Calculated properties

SnMo6S8 (space group #148) by r2SCAN+rVV10 → modulus of rigidity 14 GPa, E 38 GPa